Compound & Symmetry & Case & Method & Remark & Result \\
\hline
AuAgCs$_{2}$Cl$_{4}$F$_{2}$ & Fmmm & - & r²SCAN+D3(BJ) & doubtful: it includes the strain energy of another functional's geometry & formation energy per atom -1.51 eV/atom \\
TiIrSi & Pnma & Cr substituting for Ti, 1 in 8 & DFT-PBEsol & - & near-Fermi-level density of states (DOS, window half-width ≈ 0.4 eV) 0.617 states/eV per atom; spin polarization around the Fermi energy -4.56 %; total spin magnetic moment of the cell 1.537 μB; maximum local spin moment 2.245 μB \\
Pt$_{5}$IrLa$_{8}$ & I$\bar{4}$ & hafnium substituting for lanthanum (HfLa) (next to 3 Pt), 12.5% Hf & rVV10 & - & near-Fermi-level density of states (DOS, window half-width ≈ 0.4 eV) 0.816 states/eV per atom \\
TaK$_{3}$Se$_{2}$Po$_{2}$ & Fmm2 & hafnium substituting for tantalum (HfTa), 1 in 4 & r²SCAN+rVV10 & doubtful: it includes the strain energy of another functional's geometry & energy of substitution -0.50 eV \\